Task: estimate the LDA result for K₂LiScBr₆ (space group No. 87) (remark: doubtful: it includes the strain energy of another functional's geometry).
Answer: formation energy -1.99 eV/atom

Task: estimate the evGW@r2SCAN result for GaSeI (space group No. 12).
Answer: computed electronic band gap 3.01 eV